DFT results

rhombohedral titanium aluminum carbide Ti₂AlC (space group No. 166) by DFT (PBEsol) → lowest optical phonon frequency at Γ (imaginary shown as negative) 177.6 cm⁻¹
tetragonal ordered In₀.₈Ga₀.₂As (space group No. 82), cell parameters taken from In₄GaP₅ by r2SCAN meta-GGA → lowest optical phonon frequency at Γ (imaginary shown as negative) 59.69 cm⁻¹
hexagonal hafnium cobalt phosphide HfCoP (space group No. 187) by HISS+SOC → lowest optical phonon frequency at Γ (imaginary shown as negative) 98.50 cm⁻¹
monoclinic As3 Be1 Cd1 Sb1 Sn2 (space group No. 8) by SG4 → lowest optical phonon frequency at Γ (imaginary shown as negative) 45.55 cm⁻¹
cubic WPtCuZn intermetallic (space group No. 216) by GAM → lowest optical phonon frequency at Γ (imaginary shown as negative) 131.2 cm⁻¹
ScHf3N2S2 (space group P3m1) by SevenNet-0 (machine-learned potential) → lowest optical phonon frequency at Γ (imaginary shown as negative) 47.11 cm⁻¹
HfZn5 (space group Cmmm) by DFT (PBEsol) → lowest optical phonon frequency at Γ (imaginary shown as negative) 91.80 cm⁻¹
rhombohedral Al1 B2 Ga1 O7 Sr1 (space group No. 146) by MACE-MPA-0 (machine-learned potential) → lowest optical phonon frequency at Γ (imaginary shown as negative) 34.98 cm⁻¹
tetragonal B2 Ba1 C2 (space group No. 140) by PET-OMAD-S (machine-learned potential) → lowest optical phonon frequency at Γ (imaginary shown as negative) 102.7 cm⁻¹, κl,avg (300 K) 34.41 W m-1 K-1, κph(300 K) perpendicular to the c axis 45.41 W m-1 K-1, phonon thermal conductivity along the c-axis at 300 K 12.42 W m-1 K-1, κl,avg (300 K, no isotope scattering) 37.74 W m-1 K-1
orthorhombic vanadium tungsten nitride VWN (space group No. 74) by PET-MAD-S 1.6 (machine-learned potential) → lowest optical phonon frequency at Γ (imaginary shown as negative) 128.2 cm⁻¹
rhombohedral bismuth gallium fluoride BiGaF₆ (space group No. 148), under biaxial strain of -0.5% in the (112̄0) plane by HSE06 hybrid DFT → lowest optical phonon frequency at Γ (imaginary shown as negative) 78.70 cm⁻¹
hexagonal As1 La2 Pd2 Si1 (space group No. 187) by DFT (PBEsol) → lowest optical phonon frequency at Γ (imaginary shown as negative) 27.94 cm⁻¹, phonon-limited in-plane resistivity ρab at 300 K 51.45 uOhm cm, c-axis electron-phonon resistivity at 300 K 386.2 uOhm cm, electron-phonon coupling strength λ 0.786, electron MFP at 300 K 3.826 nm